{"formula": "K3Na2In4I9", "sg": "Immm", "xc": "HSE06 with spin-orbit coupling", "excess of the least direct gap over the band gap by HSE06 with spin-orbit coupling [eV]": 0.07, "narrowing of HSE06's band gap by spin-orbit coupling [eV]": 0.04}
{"formula": "Ca₂AuBi", "sg": "P2₁/m", "xc": "HSE06 with spin-orbit coupling", "excess of the least direct gap over the band gap by HSE06 with spin-orbit coupling [eV]": 0.41, "narrowing of HSE06's band gap by spin-orbit coupling [eV]": 0.26}
{"formula": "SrAg₂SiS₄", "sg": "I222", "xc": "HSE06 with spin-orbit coupling", "excess of the least direct gap over the band gap by HSE06 with spin-orbit coupling [eV]": 0.40, "narrowing of HSE06's band gap by spin-orbit coupling [eV]": 0.01}
{"formula": "ScWN3", "sg": "R3c", "xc": "HSE06 with spin-orbit coupling", "excess of the least direct gap over the band gap by HSE06 with spin-orbit coupling [eV]": 0.03, "narrowing of HSE06's band gap by spin-orbit coupling [eV]": 0.11}